First-principles data

DFT (r2SCAN) predicts that trigonal scandium indium oxide (Sc4In2O9) (space group #165) has a density of 5.09 g/cm³, an energy above competing phases of 45 meV/atom and a cohesive energy of 6.23 eV/atom.